First-principles data

| crystal | space group | method | result |
|---|---|---|---|
| Ba3Ga4O9 | P-1 | Boltzmann equation in r²SCAN | share of the lattice thermal conductivity that is tunnelling between modes at 600 K by the Boltzmann equation in r2SCAN 50.94 %; ratio of the best direction's lattice thermal conductivity to the worst's at 600 K by the Boltzmann equation in r2SCAN 1.30; lattice thermal conductivity in its worst direction at 600 K by the Boltzmann equation in r2SCAN 0.86 W/(m K); mean width of the phonons, as a share of their frequency, at 600 K by the Boltzmann equation in r2SCAN 7.55 %; mean lattice thermal conductivity in r2SCAN at 600 K 0.968 W/(m K) |
| MgSc2O4 | Fd-3m | Boltzmann equation in r²SCAN | share of the lattice thermal conductivity that is tunnelling between modes at 600 K by the Boltzmann equation in r2SCAN 8.11 %; ratio of the best direction's lattice thermal conductivity to the worst's at 600 K by the Boltzmann equation in r2SCAN 1.00; lattice thermal conductivity in its worst direction at 600 K by the Boltzmann equation in r2SCAN 10.25 W/(m K); mean width of the phonons, as a share of their frequency, at 600 K by the Boltzmann equation in r2SCAN 2.67 %; mean lattice thermal conductivity in r2SCAN at 600 K 10.25 W/(m K) |
| ZrGe2O6 | P-31m | Boltzmann equation in r²SCAN | share of the lattice thermal conductivity that is tunnelling between modes at 600 K by the Boltzmann equation in r2SCAN 8.16 %; ratio of the best direction's lattice thermal conductivity to the worst's at 600 K by the Boltzmann equation in r2SCAN 1.13; lattice thermal conductivity in its worst direction at 600 K by the Boltzmann equation in r2SCAN 7.49 W/(m K); mean width of the phonons, as a share of their frequency, at 600 K by the Boltzmann equation in r2SCAN 2.75 %; mean lattice thermal conductivity in r2SCAN at 600 K 8.12 W/(m K) |
| Mg3O8V2 | Cmce | Boltzmann equation in r²SCAN | share of the lattice thermal conductivity that is tunnelling between modes at 600 K by the Boltzmann equation in r2SCAN 17.97 %; ratio of the best direction's lattice thermal conductivity to the worst's at 600 K by the Boltzmann equation in r2SCAN 1.21; lattice thermal conductivity in its worst direction at 600 K by the Boltzmann equation in r2SCAN 4.33 W/(m K); mean width of the phonons, as a share of their frequency, at 600 K by the Boltzmann equation in r2SCAN 3.32 %; mean lattice thermal conductivity in r2SCAN at 600 K 4.76 W/(m K) |
| BaLa2O4 | Fd-3m | Boltzmann equation in r²SCAN | share of the lattice thermal conductivity that is tunnelling between modes at 600 K by the Boltzmann equation in r2SCAN 12.58 %; ratio of the best direction's lattice thermal conductivity to the worst's at 600 K by the Boltzmann equation in r2SCAN 1.00; lattice thermal conductivity in its worst direction at 600 K by the Boltzmann equation in r2SCAN 3.50 W/(m K); mean width of the phonons, as a share of their frequency, at 600 K by the Boltzmann equation in r2SCAN 6.56 %; mean lattice thermal conductivity in r2SCAN at 600 K 3.5 W/(m K) |
| La2PSi | Cmcm | Boltzmann equation in r²SCAN | share of the lattice thermal conductivity that is tunnelling between modes at 600 K by the Boltzmann equation in r2SCAN 2.36 %; mean width of the phonons, as a share of their frequency, at 600 K by the Boltzmann equation in r2SCAN 2.34 % |
| O6Si2Zr | C2/c | Boltzmann equation in r²SCAN | share of the lattice thermal conductivity that is tunnelling between modes at 600 K by the Boltzmann equation in r2SCAN 12.82 %; ratio of the best direction's lattice thermal conductivity to the worst's at 600 K by the Boltzmann equation in r2SCAN 1.69; lattice thermal conductivity in its worst direction at 600 K by the Boltzmann equation in r2SCAN 3.55 W/(m K); mean width of the phonons, as a share of their frequency, at 600 K by the Boltzmann equation in r2SCAN 2.71 %; mean lattice thermal conductivity in r2SCAN at 600 K 4.43 W/(m K) |
| CF-type Al2CaO4 | - | Boltzmann equation in r²SCAN | share of the lattice thermal conductivity that is tunnelling between modes at 600 K by the Boltzmann equation in r2SCAN 17.50 %; ratio of the best direction's lattice thermal conductivity to the worst's at 600 K by the Boltzmann equation in r2SCAN 2.13; lattice thermal conductivity in its worst direction at 600 K by the Boltzmann equation in r2SCAN 4.94 W/(m K); mean width of the phonons, as a share of their frequency, at 600 K by the Boltzmann equation in r2SCAN 2.39 %; mean lattice thermal conductivity in r2SCAN at 600 K 6.93 W/(m K) |